{"compound": "molybdenum(VI) dichloride dioxide", "space_group": "Pnma", "method": "DFT-PBE", "magnetic moment [μB/atom]": 0.00}
{"compound": "KAgC2O5", "space_group": "P21", "method": "r²SCANh", "magnetic moment [μB/atom]": 0.00}
{"compound": "UPtGa2", "space_group": "Cmcm", "method": "DFT-PBE", "magnetic moment [μB/atom]": 0.00}
{"compound": "iron(II) sulfide", "space_group": "Pnnm", "method": "DFT (r2SCAN)", "magnetic moment [μB/atom]": 0.00}